As₂PtS₆Tl₂ (P3̄, #147) | rev-vdW-DF2 | heat of formation: -0.31 eV per atom
GaH₄Na (C222₁, #20) | DFT-r2SCAN | heat of formation: -0.15 eV per atom